DFT results

crystal; symmetry; theory; result
rhombohedral RbNaLu2O4; R-3m, #166; mBJ; calculated TB-mBJ direct–fundamental bandgap difference ΔEg 0.29 eV
tetragonal Cr2NiP; I-4, #82; r²SCAN; "theoretical density 6.46 g/cm^3; energy above the convex hull of competing phases 174 meV/atom; cohesive energy (E_coh) 4.04 eV atom⁻¹; electronic density of states at the Fermi level N(EF) 0.68 per eV per atom"
hexagonal BaAuPb; P-6m2, #187; r²SCAN; average volume per atom 31.4 Å³/atom
SrYb2F6; P-6; r2SCAN+rVV10; average volume per atom 13.1 Å³/atom